Relaxed structures from a DFT study of a neutral O atom on As's site in clean GaAs(110)

They can include metastable forms and reference structures, such as a clean host or a free molecule. Learned potentials proposed many of the starting structures, and made any amorphous part.

A slab (As53Ga54H12O, net moment 1 μB), relaxed in r2SCAN+rVV10 with the first 24 atoms held:
120
Lattice="11.9806 0 0 0 11.2954 0 0 0 30" pbc="T T F"
H 0 0.529 6.033
H 3.994 0.529 6.033
H 7.987 0.529 6.033
H 1.997 3.73 6
H 5.99 3.73 6
H 9.984 3.73 6
H 0 6.176 6.033
H 3.994 6.176 6.033
H 7.987 6.176 6.033
H 1.997 9.378 6
H 5.99 9.378 6
H 9.984 9.378 6
As 0 1.412 7.282
As 3.994 1.412 7.282
As 7.987 1.412 7.282
Ga 1.997 2.824 7.282
Ga 5.99 2.824 7.282
Ga 9.984 2.824 7.282
As 0 7.06 7.282
As 3.994 7.06 7.282
As 7.987 7.06 7.282
Ga 1.997 8.472 7.282
Ga 5.99 8.472 7.282
Ga 9.984 8.472 7.282
Ga -0.001 5.566 9.232
Ga 3.994 5.566 9.231
Ga 7.988 5.567 9.233
Ga 0 11.213 9.232
Ga 3.994 11.212 9.228
Ga 7.987 11.213 9.232
As 1.997 4.156 9.299
As 5.991 4.155 9.299
As 9.984 4.154 9.301
As 1.996 9.802 9.3
As 5.991 9.801 9.301
As 9.984 9.802 9.301
As 0 1.325 11.243
As 3.994 1.326 11.236
As 7.987 1.325 11.244
As -0.001 6.972 11.245
As 3.994 6.973 11.243
As 7.988 6.972 11.246
Ga 1.997 2.737 11.277
Ga 5.991 2.737 11.279
Ga 9.983 2.737 11.283
Ga 1.996 8.384 11.281
Ga 5.992 8.384 11.284
Ga 9.984 8.385 11.282
Ga 3.995 5.562 13.247
Ga 3.994 11.21 13.235
As 5.992 4.15 13.266
As 9.983 4.15 13.272
As 1.996 4.151 13.263
Ga 7.988 5.562 13.253
Ga 11.979 5.562 13.25
As 1.995 9.801 13.266
As 5.992 9.8 13.27
As 9.984 9.801 13.267
Ga 7.988 11.214 13.252
Ga 11.979 11.214 13.25
As 3.995 1.325 15.233
Ga 1.996 2.733 15.249
As 3.995 6.975 15.247
As 7.991 1.323 15.261
As 11.976 1.325 15.258
Ga 5.995 2.737 15.257
Ga 9.982 2.744 15.27
As 7.99 6.971 15.258
As 11.977 6.973 15.254
Ga 1.994 8.38 15.252
Ga 5.995 8.381 15.26
Ga 9.983 8.387 15.257
As 1.996 4.169 17.226
As 5.995 4.158 17.242
As 1.991 9.795 17.242
Ga 3.994 11.197 17.22
As 9.98 4.165 17.262
Ga 4.004 5.572 17.253
Ga 7.979 5.582 17.28
Ga 11.978 5.575 17.267
As 5.998 9.798 17.251
As 9.983 9.784 17.258
Ga 7.994 11.213 17.272
Ga 11.975 11.208 17.263
As 3.998 1.339 19.185
Ga 1.994 2.746 19.195
Ga 9.982 2.737 19.243
Ga 5.999 2.757 19.239
Ga 2.003 8.381 19.23
Ga 9.981 8.355 19.245
As 0.001 1.313 19.269
As 7.986 1.32 19.275
As 0.011 6.941 19.301
As 7.967 6.947 19.319
As 4.001 6.973 19.263
Ga 5.984 8.412 19.261
As 2.048 4.162 21.216
As 2.01 9.821 21.244
As 9.964 9.813 21.228
Ga 3.971 11.293 21.227
As 5.961 4.081 21.287
As 9.983 4.127 21.276
Ga 4.051 5.588 21.299
As 5.974 9.876 21.282
Ga 11.975 11.202 21.307
Ga 0.005 5.542 21.365
Ga 7.951 5.523 21.376
Ga 7.99 11.281 21.355
O 3.838 1.394 22.54
Ga 2.123 2.195 22.617
Ga 2.006 7.968 22.8
Ga 5.985 7.996 22.81
Ga 9.981 7.979 22.796
Ga 9.985 2.273 22.857
Ga 5.65 2.361 23.12
As 0.115 1.091 23.468
As 7.941 1.104 23.513
As 0.003 6.802 23.487
As 4.001 6.785 23.467
As 7.979 6.81 23.488

A slab (As53Ga54H12O, net moment 1 μB), relaxed in r2SCAN+rVV10 with the first 24 atoms held:
120
Lattice="11.9806 0 0 0 11.2954 0 0 0 30" pbc="T T F"
H 0 0.529 6.033
H 3.994 0.529 6.033
H 7.987 0.529 6.033
H 1.997 3.73 6
H 5.99 3.73 6
H 9.984 3.73 6
H 0 6.176 6.033
H 3.994 6.176 6.033
H 7.987 6.176 6.033
H 1.997 9.378 6
H 5.99 9.378 6
H 9.984 9.378 6
As 0 1.412 7.282
As 3.994 1.412 7.282
As 7.987 1.412 7.282
Ga 1.997 2.824 7.282
Ga 5.99 2.824 7.282
Ga 9.984 2.824 7.282
As 0 7.06 7.282
As 3.994 7.06 7.282
As 7.987 7.06 7.282
Ga 1.997 8.472 7.282
Ga 5.99 8.472 7.282
Ga 9.984 8.472 7.282
Ga 0 5.566 9.231
Ga 3.994 5.565 9.233
Ga 7.986 5.564 9.228
Ga 0.001 11.212 9.231
Ga 3.994 11.214 9.231
Ga 7.986 11.214 9.231
As 1.997 4.155 9.3
As 5.99 4.152 9.305
As 9.984 4.155 9.298
As 1.998 9.802 9.3
As 5.989 9.802 9.3
As 9.984 9.802 9.301
As 0.001 1.323 11.242
As 3.994 1.326 11.243
As 7.987 1.326 11.243
As 0.001 6.975 11.242
As 3.993 6.968 11.249
As 7.986 6.974 11.234
Ga 1.996 2.737 11.279
Ga 5.99 2.737 11.293
Ga 9.986 2.736 11.276
Ga 1.999 8.384 11.281
Ga 5.988 8.383 11.279
Ga 9.983 8.386 11.283
Ga 0.004 5.569 13.248
Ga 7.986 5.562 13.232
Ga 0.002 11.209 13.248
Ga 3.994 11.212 13.247
Ga 7.984 11.211 13.246
As 1.993 4.148 13.266
As 5.992 4.15 13.287
As 9.986 4.156 13.256
Ga 3.992 5.558 13.257
As 2 9.798 13.267
As 5.988 9.798 13.265
As 9.984 9.801 13.27
As 3.992 1.331 15.249
As 7.987 1.325 15.25
Ga 9.985 2.737 15.238
As 7.99 6.98 15.223
As 11.971 1.314 15.256
Ga 1.988 2.731 15.256
Ga 5.988 2.734 15.287
As 0.012 6.978 15.254
As 3.994 6.962 15.266
Ga 2.011 8.396 15.266
Ga 5.983 8.381 15.254
Ga 9.991 8.381 15.258
As 1.989 4.148 17.242
As 9.985 4.145 17.225
Ga 7.992 5.569 17.21
As 2.018 9.835 17.242
As 5.981 9.8 17.24
Ga 7.983 11.192 17.237
As 5.993 4.172 17.284
Ga 3.979 5.572 17.29
Ga 11.976 5.57 17.261
As 9.967 9.769 17.267
Ga 11.974 11.192 17.263
Ga 4.018 11.264 17.279
Ga 2.014 2.741 19.233
Ga 10.022 2.683 19.182
Ga 1.983 8.424 19.235
Ga 5.962 8.381 19.224
As 0.033 1.274 19.277
As 8.025 1.265 19.252
As 4.062 1.381 19.302
Ga 6.119 2.797 19.294
As 7.91 6.883 19.253
As 3.96 6.979 19.29
As 11.966 6.99 19.256
Ga 9.925 8.341 19.264
O 6.454 3.799 20.954
As 9.953 4.135 21.138
As 1.972 4.239 21.184
Ga 7.773 5.28 21.159
Ga 11.925 5.604 21.287
As 2.014 9.819 21.261
As 5.982 9.793 21.252
As 9.954 9.757 21.29
Ga 7.988 11.219 21.341
Ga 4.016 11.268 21.337
Ga 3.976 5.659 21.386
Ga 11.975 11.193 21.353
Ga 6.15 2.588 22.399
Ga 10.05 2.343 22.731
Ga 2.005 2.405 22.722
Ga 9.868 7.792 22.731
Ga 5.901 7.889 22.754
Ga 1.931 7.989 22.848
As 4.159 1.471 23.301
As 7.828 6.537 23.297
As 7.967 1.317 23.387
As 0.051 1.177 23.468
As 11.914 6.741 23.462
As 3.902 6.813 23.57

A slab (As53Ga54H12O, net moment 1 μB), relaxed in r2SCAN+rVV10 with the first 24 atoms held:
120
Lattice="11.9806 0 0 0 11.2954 0 0 0 30" pbc="T T F"
H 0 0.529 6.033
H 3.994 0.529 6.033
H 7.987 0.529 6.033
H 1.997 3.73 6
H 5.99 3.73 6
H 9.984 3.73 6
H 0 6.176 6.033
H 3.994 6.176 6.033
H 7.987 6.176 6.033
H 1.997 9.378 6
H 5.99 9.378 6
H 9.984 9.378 6
As 0 1.412 7.282
As 3.994 1.412 7.282
As 7.987 1.412 7.282
Ga 1.997 2.824 7.282
Ga 5.99 2.824 7.282
Ga 9.984 2.824 7.282
As 0 7.06 7.282
As 3.994 7.06 7.282
As 7.987 7.06 7.282
Ga 1.997 8.472 7.282
Ga 5.99 8.472 7.282
Ga 9.984 8.472 7.282
Ga 0 5.566 9.232
Ga 3.994 5.563 9.227
Ga 7.987 5.563 9.227
Ga 0 11.213 9.232
Ga 3.993 11.215 9.234
Ga 7.988 11.215 9.234
As 1.996 4.154 9.299
As 5.99 4.152 9.303
As 9.984 4.154 9.299
As 1.997 9.802 9.302
As 5.99 9.804 9.299
As 9.984 9.802 9.302
As 0 1.324 11.244
As 3.991 1.327 11.248
As 7.989 1.327 11.247
As 0 6.974 11.244
As 3.993 6.971 11.235
As 7.987 6.971 11.235
Ga 1.994 2.739 11.281
Ga 5.99 2.736 11.287
Ga 9.987 2.739 11.281
Ga 1.997 8.384 11.284
Ga 5.99 8.382 11.276
Ga 9.983 8.384 11.284
Ga 3.992 5.558 13.234
Ga 7.989 5.558 13.234
Ga 0 11.21 13.249
As 5.99 4.148 13.277
As 1.99 4.152 13.268
As 9.991 4.152 13.268
Ga 0 5.578 13.257
As 1.996 9.8 13.271
As 5.99 9.801 13.259
As 9.985 9.8 13.271
Ga 3.992 11.209 13.251
Ga 7.988 11.209 13.251
As 3.991 6.98 15.222
As 7.99 6.98 15.222
Ga 5.99 8.39 15.248
As 0 1.298 15.267
As 3.989 1.322 15.258
As 7.992 1.322 15.258
Ga 1.988 2.727 15.253
Ga 5.99 2.72 15.265
Ga 9.993 2.727 15.253
As 0 6.992 15.266
Ga 2.006 8.402 15.274
Ga 9.974 8.402 15.274
As 1.995 4.135 17.239
As 9.985 4.135 17.239
As 5.99 4.166 17.238
Ga 0 5.551 17.248
Ga 3.99 5.562 17.204
Ga 7.99 5.562 17.204
As 5.99 9.819 17.234
As 2.036 9.804 17.286
As 9.945 9.804 17.286
Ga 0 11.172 17.28
Ga 4.026 11.266 17.303
Ga 7.955 11.266 17.303
Ga 1.981 2.692 19.217
Ga 9.999 2.692 19.217
As 4.031 6.92 19.22
As 7.95 6.92 19.22
Ga 5.99 8.389 19.199
As 0 1.253 19.289
As 4.048 1.384 19.333
As 7.933 1.384 19.333
As 0 6.943 19.258
Ga 2.014 8.35 19.261
Ga 9.966 8.35 19.261
Ga 5.99 2.96 19.361
O 5.99 4.36 20.766
Ga 4.283 5.382 21.143
Ga 7.698 5.382 21.143
As 2.081 4.131 21.185
As 9.9 4.131 21.184
As 5.99 9.798 21.232
Ga 0 5.531 21.284
As 2.032 9.775 21.272
As 9.948 9.775 21.272
Ga 0 11.165 21.368
Ga 4.017 11.254 21.368
Ga 7.964 11.254 21.368
Ga 2.039 7.816 22.709
Ga 9.942 7.816 22.709
Ga 5.99 7.898 22.72
Ga 1.999 2.319 22.783
Ga 9.982 2.319 22.783
Ga 5.99 2.694 23.013
As 4.076 6.572 23.309
As 7.904 6.572 23.309
As 0 6.717 23.437
As 0 1.156 23.475
As 4.024 1.223 23.458
As 7.956 1.223 23.458

A slab (As53Ga54H12O, net moment 1 μB), relaxed in r2SCAN+rVV10 with the first 24 atoms held:
120
Lattice="11.9806 0 0 0 11.2954 0 0 0 30" pbc="T T F"
H 0 0.529 6.033
H 3.994 0.529 6.033
H 7.987 0.529 6.033
H 1.997 3.73 6
H 5.99 3.73 6
H 9.984 3.73 6
H 0 6.176 6.033
H 3.994 6.176 6.033
H 7.987 6.176 6.033
H 1.997 9.378 6
H 5.99 9.378 6
H 9.984 9.378 6
As 0 1.412 7.282
As 3.994 1.412 7.282
As 7.987 1.412 7.282
Ga 1.997 2.824 7.282
Ga 5.99 2.824 7.282
Ga 9.984 2.824 7.282
As 0 7.06 7.282
As 3.994 7.06 7.282
As 7.987 7.06 7.282
Ga 1.997 8.472 7.282
Ga 5.99 8.472 7.282
Ga 9.984 8.472 7.282
Ga 0.002 5.565 9.231
Ga 3.994 5.563 9.228
Ga 7.985 5.565 9.231
Ga 3.994 11.218 9.244
Ga 7.989 11.215 9.231
Ga 11.979 11.215 9.231
As 1.998 4.151 9.3
As 5.99 4.151 9.3
As 9.984 4.156 9.298
As 1.997 9.806 9.299
As 5.99 9.806 9.299
As 9.984 9.802 9.299
As 7.991 1.325 11.244
As 11.977 1.325 11.244
As 0.003 6.974 11.241
As 3.994 6.973 11.236
As 7.984 6.974 11.241
As 3.994 1.32 11.273
Ga 1.997 2.732 11.279
Ga 5.99 2.732 11.28
Ga 9.984 2.746 11.282
Ga 1.999 8.385 11.276
Ga 5.988 8.385 11.276
Ga 9.984 8.381 11.275
Ga 3.994 5.567 13.241
Ga 7.993 11.203 13.244
Ga 11.975 11.203 13.244
As 1.999 4.154 13.257
As 5.988 4.154 13.258
As 9.984 4.168 13.267
Ga 0.009 5.575 13.252
Ga 7.978 5.575 13.253
As 1.997 9.8 13.262
As 5.991 9.8 13.262
As 9.984 9.78 13.269
Ga 3.994 11.205 13.296
As 0.003 1.319 15.24
As 7.984 1.319 15.24
Ga 2.002 2.733 15.236
Ga 5.985 2.733 15.237
Ga 9.984 2.722 15.232
As 3.994 6.973 15.248
As 3.993 1.324 15.322
As 0.03 6.969 15.271
As 7.957 6.97 15.271
Ga 2.022 8.415 15.265
Ga 5.965 8.416 15.266
Ga 9.984 8.35 15.257
As 9.984 4.137 17.217
Ga 3.994 5.546 17.237
As 9.983 9.794 17.221
Ga 7.99 11.207 17.249
Ga 11.977 11.207 17.248
As 2.035 4.087 17.255
As 5.954 4.088 17.255
Ga 0.022 5.514 17.257
Ga 7.966 5.515 17.257
As 2.034 9.86 17.257
As 5.951 9.862 17.258
Ga 3.991 0.075 17.47
As 0.045 1.315 19.241
O 3.984 1.257 19.168
As 7.944 1.316 19.241
Ga 2.214 2.546 19.181
Ga 5.776 2.55 19.182
Ga 9.985 2.736 19.203
As 7.989 6.945 19.228
As 11.979 6.944 19.228
As 3.994 6.953 19.235
Ga 1.987 8.366 19.173
Ga 6 8.367 19.173
Ga 9.984 8.371 19.193
Ga 3.992 0.1 20.941
As 2.037 4.117 21.129
As 5.952 4.12 21.13
As 2.031 9.877 21.101
As 5.954 9.879 21.101
As 9.984 4.162 21.207
As 9.984 9.807 21.192
Ga 0.028 5.555 21.26
Ga 3.994 5.581 21.298
Ga 7.961 5.556 21.262
Ga 7.989 11.228 21.278
Ga 11.979 11.228 21.278
Ga 1.981 2.329 22.727
Ga 6.006 2.329 22.726
Ga 9.984 7.958 22.738
Ga 2.038 8.051 22.696
Ga 5.949 8.053 22.696
Ga 9.984 2.32 22.768
As 3.994 1.086 23.208
As 0.005 1.137 23.44
As 7.982 1.137 23.439
As 0.051 6.83 23.38
As 3.994 6.839 23.421
As 7.937 6.832 23.381

A slab (As53Ga54H12O, net moment 1 μB), relaxed in r2SCAN+rVV10 with the first 24 atoms held:
120
Lattice="11.9806 0 0 0 11.2954 0 0 0 30" pbc="T T F"
H 0 0.529 6.033
H 3.994 0.529 6.033
H 7.987 0.529 6.033
H 1.997 3.73 6
H 5.99 3.73 6
H 9.984 3.73 6
H 0 6.176 6.033
H 3.994 6.176 6.033
H 7.987 6.176 6.033
H 1.997 9.378 6
H 5.99 9.378 6
H 9.984 9.378 6
As 0 1.412 7.282
As 3.994 1.412 7.282
As 7.987 1.412 7.282
Ga 1.997 2.824 7.282
Ga 5.99 2.824 7.282
Ga 9.984 2.824 7.282
As 0 7.06 7.282
As 3.994 7.06 7.282
As 7.987 7.06 7.282
Ga 1.997 8.472 7.282
Ga 5.99 8.472 7.282
Ga 9.984 8.472 7.282
Ga 0 5.565 9.231
Ga 3.993 5.564 9.229
Ga 7.987 5.565 9.231
Ga 3.993 11.213 9.234
Ga 7.989 11.216 9.233
Ga 11.979 11.216 9.233
As 1.996 4.153 9.297
As 5.991 4.153 9.297
As 9.984 4.154 9.3
As 1.996 9.803 9.303
As 5.991 9.803 9.303
As 9.984 9.803 9.299
As 7.993 1.324 11.248
As 11.975 1.324 11.248
As -0.001 6.974 11.241
As 3.993 6.974 11.238
As 7.988 6.975 11.241
As 3.993 1.321 11.251
Ga 1.995 2.732 11.272
Ga 5.992 2.732 11.272
Ga 9.984 2.749 11.288
Ga 1.996 8.382 11.283
Ga 5.991 8.382 11.283
Ga 9.984 8.385 11.278
As 1.993 4.16 13.244
As 5.993 4.16 13.243
Ga 3.993 5.568 13.242
As 9.984 4.17 13.276
Ga 0.008 5.582 13.256
Ga 7.979 5.582 13.256
As 1.994 9.794 13.274
As 5.992 9.794 13.274
As 9.984 9.778 13.276
Ga 3.993 11.196 13.254
Ga 7.992 11.202 13.25
Ga 11.975 11.202 13.25
As 3.993 1.337 15.238
Ga 1.994 2.734 15.213
Ga 5.993 2.734 15.212
Ga 9.984 2.715 15.239
As 0.002 1.306 15.253
As 7.985 1.306 15.253
As 0.033 6.976 15.279
As 3.993 6.977 15.25
As 7.954 6.976 15.279
Ga 9.984 8.348 15.265
Ga 2.031 8.428 15.3
Ga 5.956 8.428 15.299
As 2.022 4.104 17.217
As 5.965 4.105 17.217
As 9.984 4.117 17.232
Ga 3.993 5.547 17.232
As 9.984 9.762 17.247
Ga 0.014 5.517 17.26
Ga 7.973 5.517 17.259
As 2.062 9.874 17.307
As 5.925 9.874 17.307
Ga 7.989 11.174 17.259
Ga 11.979 11.174 17.26
Ga 3.994 0.158 17.39
O 3.994 1.606 18.728
Ga 2.263 2.542 19.091
Ga 5.724 2.543 19.09
Ga 9.984 2.66 19.191
As 0.023 6.927 19.246
As 7.964 6.927 19.246
Ga 9.983 8.328 19.227
Ga 2.018 8.37 19.24
Ga 5.969 8.371 19.24
As 0.09 1.258 19.258
As 7.897 1.258 19.258
As 3.993 6.917 19.261
As 2.071 4.004 21.107
As 5.915 4.004 21.106
As 9.983 4.09 21.172
Ga 0.047 5.449 21.227
Ga 7.939 5.449 21.227
As 9.983 9.75 21.237
Ga 3.993 5.506 21.304
As 2.017 9.756 21.271
As 5.967 9.758 21.27
Ga 0.015 11.166 21.324
Ga 7.971 11.167 21.324
Ga 3.991 11.235 21.397
Ga 9.983 7.83 22.727
Ga 2.014 2.269 22.791
Ga 5.973 2.269 22.791
Ga 9.984 2.279 22.768
Ga 1.996 7.864 22.779
Ga 5.989 7.866 22.778
As 0.009 6.633 23.4
As 7.976 6.634 23.399
As 0 1.107 23.466
As 7.987 1.107 23.466
As 3.993 6.683 23.464
As 3.993 1.128 23.585

A slab (As53Ga54H12O, net moment 1 μB), relaxed in r2SCAN+rVV10 with the first 24 atoms held:
120
Lattice="11.9806 0 0 0 11.2954 0 0 0 30" pbc="T T F"
H 0 0.529 6.033
H 3.994 0.529 6.033
H 7.987 0.529 6.033
H 1.997 3.73 6
H 5.99 3.73 6
H 9.984 3.73 6
H 0 6.176 6.033
H 3.994 6.176 6.033
H 7.987 6.176 6.033
H 1.997 9.378 6
H 5.99 9.378 6
H 9.984 9.378 6
As 0 1.412 7.282
As 3.994 1.412 7.282
As 7.987 1.412 7.282
Ga 1.997 2.824 7.282
Ga 5.99 2.824 7.282
Ga 9.984 2.824 7.282
As 0 7.06 7.282
As 3.994 7.06 7.282
As 7.987 7.06 7.282
Ga 1.997 8.472 7.282
Ga 5.99 8.472 7.282
Ga 9.984 8.472 7.282
Ga 0 5.572 9.234
Ga 3.995 5.561 9.228
Ga 7.985 5.561 9.228
Ga 0 11.212 9.228
Ga 3.996 11.214 9.23
Ga 7.985 11.214 9.23
As 5.99 4.147 9.32
As 1.994 4.154 9.3
As 9.987 4.154 9.3
As 1.999 9.804 9.298
As 5.99 9.804 9.296
As 9.982 9.804 9.298
As 0 1.305 11.247
As 3.993 1.326 11.243
As 7.987 1.326 11.243
As 0 6.99 11.242
As 3.995 6.974 11.233
As 7.985 6.974 11.232
Ga 1.991 2.729 11.275
Ga 5.99 2.731 11.322
Ga 9.989 2.729 11.275
Ga 2.007 8.396 11.283
Ga 5.99 8.387 11.272
Ga 9.974 8.396 11.283
Ga 0 5.553 13.225
Ga 3.998 5.56 13.227
Ga 7.982 5.56 13.227
Ga 0 11.175 13.25
As 1.999 4.147 13.251
As 9.982 4.147 13.251
As 5.99 4.154 13.327
As 2.03 9.795 13.284
As 5.99 9.802 13.258
As 9.951 9.795 13.284
Ga 4.02 11.245 13.264
Ga 7.96 11.245 13.264
As 0 1.311 15.228
Ga 1.993 2.724 15.236
Ga 9.987 2.724 15.236
As 0 6.957 15.226
Ga 5.99 8.368 15.227
As 4.036 1.388 15.274
As 7.945 1.387 15.274
As 4.036 6.905 15.261
As 7.944 6.905 15.261
Ga 2.022 8.333 15.253
Ga 9.959 8.333 15.253
Ga 5.991 2.91 15.463
O 5.992 4.138 17.156
As 2.049 4.15 17.203
As 9.931 4.15 17.203
Ga 4.215 5.381 17.212
Ga 7.766 5.381 17.211
Ga 0 5.555 17.226
As 2.006 9.787 17.201
As 5.99 9.796 17.203
As 9.974 9.787 17.201
Ga 0 11.189 17.222
Ga 3.993 11.21 17.223
Ga 7.987 11.211 17.223
Ga 5.989 2.905 18.898
Ga 2.024 8.326 19.143
Ga 9.956 8.327 19.142
As 0 1.3 19.217
As 4.038 1.376 19.171
As 7.942 1.377 19.171
Ga 1.994 2.724 19.169
Ga 9.986 2.724 19.169
As 0 6.943 19.228
As 4.038 6.886 19.178
As 7.942 6.886 19.178
Ga 5.99 8.365 19.175
As 5.99 4.166 21.036
As 2.032 9.809 21.125
As 9.947 9.809 21.125
As 1.996 4.158 21.176
As 9.984 4.158 21.176
As 5.99 9.815 21.159
Ga 0 11.191 21.248
Ga 4.021 11.274 21.241
Ga 7.958 11.274 21.241
Ga 0 5.575 21.29
Ga 4.002 5.575 21.269
Ga 7.978 5.575 21.268
Ga 5.99 2.354 22.643
Ga 1.992 2.311 22.728
Ga 9.988 2.311 22.728
Ga 2.013 7.992 22.717
Ga 5.99 7.985 22.735
Ga 9.967 7.992 22.717
As 0 1.11 23.401
As 4.016 1.17 23.395
As 7.963 1.171 23.395
As 0 6.836 23.411
As 3.998 6.793 23.412
As 7.982 6.794 23.412

A slab (As53Ga54H12O, net moment 1 μB), relaxed in r2SCAN+rVV10 with the first 24 atoms held:
120
Lattice="11.9806 0 0 0 11.2954 0 0 0 30" pbc="T T F"
H 0 0.529 6.033
H 3.994 0.529 6.033
H 7.987 0.529 6.033
H 1.997 3.73 6
H 5.99 3.73 6
H 9.984 3.73 6
H 0 6.176 6.033
H 3.994 6.176 6.033
H 7.987 6.176 6.033
H 1.997 9.378 6
H 5.99 9.378 6
H 9.984 9.378 6
As 0 1.412 7.282
As 3.994 1.412 7.282
As 7.987 1.412 7.282
Ga 1.997 2.824 7.282
Ga 5.99 2.824 7.282
Ga 9.984 2.824 7.282
As 0 7.06 7.282
As 3.994 7.06 7.282
As 7.987 7.06 7.282
Ga 1.997 8.472 7.282
Ga 5.99 8.472 7.282
Ga 9.984 8.472 7.282
Ga 0 5.576 9.239
Ga 3.993 5.561 9.225
Ga 7.987 5.561 9.225
Ga 0 11.213 9.228
Ga 3.993 11.213 9.234
Ga 7.987 11.213 9.233
As 5.99 4.149 9.311
As 1.993 4.154 9.302
As 9.988 4.154 9.302
As 1.996 9.804 9.298
As 5.99 9.805 9.296
As 9.984 9.804 9.298
As 0 1.305 11.246
As 3.991 1.322 11.249
As 7.989 1.322 11.249
As 3.992 6.979 11.224
As 7.989 6.979 11.224
Ga 1.991 2.727 11.277
Ga 5.99 2.723 11.296
Ga 9.989 2.727 11.277
As 0 6.99 11.254
Ga 2.007 8.402 11.288
Ga 5.99 8.389 11.273
Ga 9.974 8.402 11.288
Ga 0 5.538 13.231
Ga 3.994 5.556 13.209
Ga 7.987 5.556 13.208
Ga 0 11.177 13.249
As 2 4.132 13.261
As 9.981 4.132 13.261
As 5.99 4.158 13.274
As 2.03 9.804 13.291
As 5.99 9.809 13.259
As 9.95 9.804 13.291
Ga 4.027 11.259 13.29
Ga 7.954 11.259 13.29
As 0 1.286 15.244
Ga 1.994 2.7 15.249
Ga 9.986 2.7 15.249
As 0 6.929 15.24
As 4.022 6.926 15.223
As 7.958 6.926 15.223
Ga 2.007 8.33 15.249
Ga 9.974 8.33 15.249
Ga 5.99 8.368 15.219
As 4.056 1.397 15.317
As 7.924 1.397 15.317
Ga 5.99 2.982 15.427
O 5.99 4.44 16.777
Ga 4.264 5.395 17.133
Ga 7.717 5.395 17.133
As 2.09 4.115 17.217
As 9.89 4.115 17.217
Ga 0 5.5 17.236
As 2.012 9.749 17.218
As 9.968 9.749 17.218
As 5.99 9.755 17.224
Ga 0 11.147 17.236
Ga 4.002 11.179 17.255
Ga 7.978 11.179 17.255
Ga 2.039 8.243 19.14
Ga 9.942 8.243 19.14
As 0 1.257 19.223
Ga 2.009 2.668 19.186
Ga 5.99 2.67 19.19
Ga 9.971 2.668 19.186
As 4.067 6.801 19.178
As 7.914 6.801 19.177
As 0 6.875 19.24
Ga 5.99 8.317 19.199
As 3.993 1.241 19.276
As 7.987 1.241 19.275
As 1.998 4.083 21.199
As 5.99 4.076 21.201
As 9.982 4.083 21.199
As 2.01 9.682 21.151
As 5.99 9.74 21.201
As 9.97 9.682 21.151
Ga 0 11.105 21.237
Ga 0 5.498 21.308
Ga 4.003 5.496 21.29
Ga 7.977 5.496 21.29
Ga 3.982 11.144 21.323
Ga 7.998 11.144 21.323
Ga 1.994 2.227 22.748
Ga 9.986 2.227 22.748
Ga 5.99 2.251 22.771
Ga 1.99 7.881 22.756
Ga 5.99 7.898 22.759
Ga 9.99 7.881 22.756
As 0 1.015 23.394
As 3.995 6.711 23.435
As 7.985 6.711 23.435
As 3.991 1.068 23.458
As 7.989 1.068 23.457
As 0 6.704 23.463

A slab (As53Ga54H12O, net moment 1 μB), relaxed in r2SCAN+rVV10 with the first 24 atoms held:
120
Lattice="11.9806 0 0 0 11.2954 0 0 0 30" pbc="T T F"
H 0 0.529 6.033
H 3.994 0.529 6.033
H 7.987 0.529 6.033
H 1.997 3.73 6
H 5.99 3.73 6
H 9.984 3.73 6
H 0 6.176 6.033
H 3.994 6.176 6.033
H 7.987 6.176 6.033
H 1.997 9.378 6
H 5.99 9.378 6
H 9.984 9.378 6
As 0 1.412 7.282
As 3.994 1.412 7.282
As 7.987 1.412 7.282
Ga 1.997 2.824 7.282
Ga 5.99 2.824 7.282
Ga 9.984 2.824 7.282
As 0 7.06 7.282
As 3.994 7.06 7.282
As 7.987 7.06 7.282
Ga 1.997 8.472 7.282
Ga 5.99 8.472 7.282
Ga 9.984 8.472 7.282
Ga 0 5.551 9.215
Ga 4.003 5.56 9.218
Ga 7.977 5.559 9.217
Ga 0 11.186 9.223
Ga 4.018 11.239 9.246
Ga 7.962 11.239 9.246
As 5.99 4.147 9.342
As 2.001 4.152 9.292
As 9.979 4.152 9.292
As 2.024 9.796 9.31
As 5.99 9.801 9.297
As 9.956 9.796 9.31
As 0 1.311 11.218
As 0 6.962 11.214
As 4.033 1.382 11.259
As 7.948 1.382 11.259
Ga 1.993 2.722 11.263
Ga 9.988 2.722 11.263
As 4.035 6.904 11.257
As 7.945 6.904 11.257
Ga 2.023 8.336 11.274
Ga 9.957 8.336 11.274
Ga 5.99 8.365 11.258
Ga 5.99 2.895 11.476
As 2.045 4.149 13.225
O 5.99 4.094 13.19
As 9.936 4.149 13.225
Ga 4.214 5.367 13.203
Ga 7.767 5.367 13.203
Ga 0 5.553 13.207
As 2.006 9.786 13.223
As 5.99 9.794 13.228
As 9.974 9.786 13.223
Ga 0 11.186 13.207
Ga 3.994 11.207 13.207
Ga 7.987 11.207 13.207
Ga 5.991 2.9 14.927
As 4.035 1.386 15.149
As 7.946 1.385 15.15
As 0 1.312 15.197
Ga 1.994 2.724 15.191
Ga 9.987 2.724 15.191
As 4.036 6.899 15.153
As 7.945 6.899 15.153
As 0 6.957 15.201
Ga 2.024 8.33 15.171
Ga 9.957 8.33 15.171
Ga 5.99 8.362 15.2
As 5.99 4.151 17.067
As 2.028 9.796 17.138
As 9.952 9.796 17.138
As 1.999 4.148 17.176
As 9.981 4.148 17.176
Ga 0 5.554 17.205
Ga 4.001 5.561 17.193
Ga 7.98 5.561 17.193
As 5.99 9.801 17.167
Ga 0 11.177 17.179
Ga 4.019 11.243 17.161
Ga 7.962 11.244 17.161
Ga 1.991 2.725 19.148
Ga 5.99 2.725 19.067
Ga 9.99 2.725 19.148
Ga 2.008 8.397 19.138
Ga 9.973 8.397 19.138
As 0 1.289 19.191
As 3.994 1.311 19.187
As 7.987 1.311 19.187
As 0 6.981 19.192
As 3.995 6.964 19.194
As 7.986 6.964 19.194
Ga 5.99 8.388 19.154
As 1.991 4.169 21.144
As 5.99 4.166 21.08
As 9.989 4.169 21.144
Ga 0 5.6 21.248
Ga 3.995 5.582 21.243
Ga 7.985 5.582 21.243
As 2.002 9.816 21.151
As 5.99 9.813 21.16
As 9.979 9.816 21.151
Ga 0 11.231 21.261
Ga 3.998 11.239 21.255
Ga 7.983 11.239 21.255
Ga 1.994 2.343 22.72
Ga 9.987 2.343 22.72
Ga 5.99 2.354 22.684
Ga 2.002 7.98 22.72
Ga 5.99 7.974 22.724
Ga 9.979 7.98 22.72
As 0 1.157 23.406
As 4.001 1.173 23.395
As 7.98 1.173 23.395
As 0 6.803 23.404
As 3.995 6.786 23.399
As 7.986 6.786 23.399
